formula & space group & case & method & net magnetization [μ_B/atom] \\
\hline
PdNi$_{2}$Al & P4/mmm & -1% uniaxial strain along [001] & HISS & 0.52 \\
SbCrO$_{3}$ & R3c & - & DFT-LDA & 0.00 \\
NiC$_{2}$N$_{2}$S$_{2}$ & C2/m & - & HSE06 hybrid DFT & 0.29 \\
VSCl & C2/m & - & DFT-LDA & 0.00 \\